{"compound": "beta-NaFeO2-type magnesium silicon nitride", "system": "neutral V_N (site 2 of 2), periodic cell with 32 atoms", "method": "DFT (PBE)", "net spin moment of the cell [μB]": 1, "largest spin moment on one atom [μB]": 0.281}
{"compound": "α-Si3N4", "space_group": "P31c", "system": "C substituting for N (site 2 of 4), 1 in 16", "method": "PW91", "remark": "doubtful", "net spin moment of the cell [μB]": 0.500, "largest spin moment on one atom [μB]": 0.176}
{"compound": "GaAlN₂", "space_group": "Cm, no. 8", "system": "Zn_Al (site 1 of 3), substituted fraction x = 1/9", "method": "DFT (PBE)", "remark": "doubtful", "net spin moment of the cell [μB]": 0.380, "largest spin moment on one atom [μB]": 0.028}
{"compound": "rock salt lead selenide", "system": "Au_Pb, substituted fraction x = 1/16", "method": "DFT (PBEsol)", "remark": "doubtful", "net spin moment of the cell [μB]": 0.000, "largest spin moment on one atom [μB]": 0.000}
{"compound": "Na3As-type sodium phosphide", "system": "Sn_P, substituted fraction x = 1/6", "method": "DFT (PBE)", "net spin moment of the cell [μB]": 1, "largest spin moment on one atom [μB]": 0.219}
{"compound": "Bi₂Sb₂STe₅", "space_group": "P1̄, no. 2", "system": "neutral S_Sb, periodic cell with 30 atoms", "method": "PBE+D3(BJ)", "remark": "doubtful: the moment doesn't fit the electron count, so bands are partly filled on this k-mesh", "net spin moment of the cell [μB]": 0.826, "largest spin moment on one atom [μB]": 0.162}
{"compound": "SnZrGe₂Si₂N₈", "space_group": "Pm, no. 6", "system": "B_Ge (site 1 of 2), substituted fraction x = 1/6", "method": "r²SCAN+D3(BJ)", "net spin moment of the cell [μB]": 1, "largest spin moment on one atom [μB]": 0.356}
{"compound": "zirconia (ZrO₂)", "space_group": "Ccce, no. 68", "system": "Bi_Zr, +2% (110) epitaxial strain, dopant fraction 1/8", "method": "DFT-LDA", "net spin moment of the cell [μB]": 0.977, "largest spin moment on one atom [μB]": 0.168}